{"formula": "Nb₂ZrO₆F₂", "sg": "Cmm2, #35", "xc": "HSE06", "calculated band gap [eV]": 3.8}
{"formula": "Ba3TiGe2O9", "sg": "C2/c", "xc": "r2SCAN+rVV10", "total magnetic moment per atom [Bohr magnetons per atom]": 0.0}
{"formula": "PbSnS3", "sg": "Pnma", "xc": "r2SCAN+rVV10", "total magnetic moment per atom [Bohr magnetons per atom]": 0.0}
{"formula": "PtSrSe₂", "sg": "P4/mbm, #127", "xc": "r²SCAN", "formation energy from the elements [eV atom⁻¹]": -1.3}